With r2SCAN, we obtain for AgHgF3 (space group R3c) a ΔHf of -1.40 eV/atom.

With r2SCAN, we obtain for orthorhombic MnAlB4 (space group Pbam, No. 55) a largest atomic magnetic moment of 1.93 μB, a μ0M of 0.00 T, a spin polarization ratio at the Fermi energy (absolute value) of 0.00 % and an energetic preference for ferromagnetism over the lowest-lying alternative ordering of -19.7 meV per magnetic atom.

With r2SCAN, we obtain for Na26ScNb7O32 (space group P1) a shear modulus G of 41 GPa and a tensile modulus of 104 GPa.

With r2SCAN, we obtain for orthorhombic Co2H (space group Pbcn, No. 60) a shear modulus G of 128 GPa and a tensile modulus of 323 GPa.

Calculations on tetragonal BeZn2Si3As6(110) surface (space group I-42d, No. 122) (slab: large) with the study of adsorption in HSE06 (starting from r2SCAN's structures) yield an energy of hydrogen adsorption with the Heyd–Scuseria–Ernzerhof (HSE06) functional of 0.04 eV.

With HSE06, we obtain for triclinic Zn3(BO3)2 (space group P-1, No. 2) a calculated smallest valence-to-conduction band separation at the same k-point of 5.02 eV.

With r2SCAN, we obtain for trigonal LaPrF6 (space group P321, No. 150) a mean atomic volume of 13.4 Å3/atom.

With r2SCAN+rVV10, we obtain for triclinic MgS5Br4 (space group P1, No. 1) a calculated density of 2.92 g/cm³, an energy relative to the most stable decomposition products of 73 meV per atom and a cohesive energy per atom of 2.75 eV/atom.

Calculations on orthorhombic Mg3V2O8 (space group Cmce, No. 64) with r2SCAN+rVV10 yield a compression modulus of 123 GPa.

Calculations on tetragonal ScSi (space group I41/amd, No. 141) with r2SCAN yield a shear modulus G of 74 GPa and a tensile modulus of 179 GPa.

With r2SCAN+D4, we obtain for monoclinic Al2Te3 (space group C2/m, No. 12) a calculated density of 4.29 g/cm³ and an energy relative to the most stable decomposition products of 30 meV per atom. In the lab, Al2Te3 (phase not stated) shows a density of 4.54 g/cm³.

With RPA, on RPBE's structures, we obtain for triclinic Pt4Bi3Sb5(001) surface (space group P-1, No. 2) a RPA adsorption energy of CO of -0.56 eV.

Calculations on triclinic Hf2Ge8TaMoF32 (space group P-1, No. 2) with r2SCAN+rVV10 (remark: the magnetic order is undecided) yield a largest atomic magnetic moment of 1.72 μB, a μ0M of 0.05 T and an energetic preference for ferromagnetism over the lowest-lying alternative ordering of 0.0 meV per magnetic atom.

With HSE06+D3, we obtain for orthorhombic Pb2UO5 (space group Pbcn, No. 60) a calculated smallest valence-to-conduction band separation at the same k-point of 3.10 eV and a calculated density of 8.74 g/cm³.

Calculations on Bi3GeVMoO12 (space group P2) with r2SCAN yield a calculated band gap of 2.23 eV.

Calculations on rhombohedral Ca3MgGa6O12(O2) (space group R3m, No. 160) with HSE06 yield a calculated smallest valence-to-conduction band separation at the same k-point of 4.29 eV, a calculated energy gap including spin-orbit interaction of 4.28 eV, a calculated density of 3.59 g/cm³ and an energy relative to the most stable decomposition products of 51 meV per atom.